First-principles data

Compound & Case & Theory & Remark & Formation energy with Fermi level in mid gap [eV] & Most stable charge with Fermi level in mid gap [e] \\
\hline
c-boron nitride & zinc incorporated on the boron sublattice, Δμi = 0 for all elements, relative to the elemental phases & r2SCAN with HSE06 band edges & not converged with the cell's size; not checked against measurements & 5.83 & -1 \\